Computed values

With PBE0-D3(BJ)//ωB97X-D3(BJ), we obtain for gaseous Te(SiH3)2 (name: bis(silyl)tellurium) (remark: not checked against measurements) a vertical ionization energy of 8.44 eV, an adiabatic ionization energy of 8.17 eV, an adiabatic electron affinity of 0.36 eV and an anion vertical detachment energy of 1.78 eV.

Calculations on gaseous HfCl2(OH)2 (name: dichlorodihydroxohafnium) with r2SCAN-D4//ωB97X-D3(BJ) (remark: not checked against measurements) yield a vertical ionization energy of 10.64 eV, an adiabatic ionization energy of 10.48 eV, an adiabatic electron affinity of 0.26 eV and an anion vertical detachment energy of 2.17 eV.

Calculations on gaseous SeF5 (name: selenium pentafluoride) with B2GP-PLYP-D3(BJ)//ωB97X-D3(BJ) (remark: not checked against measurements) yield a vertical ionization energy of 12.23 eV, an adiabatic ionization energy of 10.80 eV, a vertical electron affinity of 4.07 eV and an anion vertical detachment energy of 6.07 eV.

Calculations on gaseous AlH2(AsH3) (name: (arsine)dihydridoaluminium) with PBE0-D3(BJ)//ωB97X-D3(BJ) (remark: not checked against measurements) yield a vertical ionization energy of 6.80 eV, an adiabatic ionization energy of 6.05 eV, a vertical electron affinity of 0.46 eV, an adiabatic electron affinity of 0.91 eV and an anion vertical detachment energy of 1.19 eV.

Calculations on gaseous W(CO)(NH3) (name: ammine(carbonyl)tungsten) with CCSD(T)//ωB97X-D3(BJ) (remark: not checked against measurements) yield a vertical ionization energy of 5.81 eV, an adiabatic ionization energy of 5.77 eV, a vertical electron affinity of 0.54 eV, an adiabatic electron affinity of 0.75 eV and an anion vertical detachment energy of 0.88 eV.

With ωB97M-V//ωB97X-D3(BJ), we obtain for gaseous TaF4(OtBu) (name: (tert-butoxo)tetrafluorotantalum) (remark: not checked against measurements) a vertical ionization energy of 11.61 eV, an adiabatic ionization energy (the cation is rearranged) of 9.58 eV, an adiabatic electron affinity of 0.71 eV and an anion vertical detachment energy of 1.95 eV.

Calculations on gaseous SiMe2(CF3) (name: dimethyl(trifluoromethyl)silicon) with r2SCAN-D4//ωB97X-D3(BJ) (remark: not checked against measurements) yield a vertical ionization energy of 8.37 eV, an adiabatic ionization energy of 7.33 eV, a vertical electron affinity of 0.83 eV and an anion vertical detachment energy of 2.11 eV.

With r2SCAN-D4//ωB97X-D3(BJ), we obtain for gaseous ZrClBr3 (name: tribromochlorozirconium) a vertical ionization energy of 10.31 eV.

With B2GP-PLYP-D3(BJ)//ωB97X-D3(BJ), we obtain for gaseous AlHCl2 (name: dichlorohydridoaluminium) a vertical ionization energy of 11.79 eV and an adiabatic ionization energy of 11.01 eV.

Calculations on gaseous SnMe(OMe)3 (name: trimethoxo(methyl)tin) with ωB97M-V//ωB97X-D3(BJ) (remark: not checked against measurements) yield a vertical ionization energy of 9.85 eV, an adiabatic ionization energy of 8.96 eV, an adiabatic electron affinity of 0.59 eV and an anion vertical detachment energy of 2.27 eV.

Calculations on gaseous HfCl3(acac) (name: (acetylacetonato)trichlorohafnium) with PBE0-D3(BJ)//ωB97X-D3(BJ) (remark: not checked against measurements) yield a vertical ionization energy of 9.53 eV, an adiabatic ionization energy of 9.11 eV, a vertical electron affinity of 1.25 eV, an adiabatic electron affinity of 1.75 eV and an anion vertical detachment energy of 2.22 eV.

Calculations on gaseous MgI(NH2) (name: amidoiodomagnesium) with r2SCAN-D4//ωB97X-D3(BJ) (remark: not checked against measurements) yield a vertical ionization energy of 8.54 eV, an adiabatic ionization energy of 8.55 eV, a vertical electron affinity of 0.28 eV, an adiabatic electron affinity of 0.89 eV and an anion vertical detachment energy of 1.56 eV.